PBEsol predicts that F at the bcc Mo Σ9 (114)[1-10] symmetric tilt GB (one impurity atom per 0.84 nm²) (remark: the same calculation in r2SCAN missed its lab check) has an impurity segregation energy from substitutional solution in bulk molybdenum, energetically most favourable site (negative if bound) of -2.66 eV.